Simulation summary

When rhombohedral ZnTi2(PO4)3 (space group R-3c) is calculated with r2SCAN+U, the Zn 3d PDOS per atom integrated over occupied states is 10, the barycentre of the filled part of the Zn 3d band referenced to the valence band edge Ev is -7.21 eV, the Ti 3d PDOS per atom integrated over occupied states is 2.0, the barycentre of the filled part of the Ti 3d band referenced to the valence band edge Ev is -5.23 eV, the P 3p PDOS per atom integrated over occupied states is 1.0 and the barycentre of the filled part of the P 3p band referenced to the valence band edge Ev is -7.97 eV.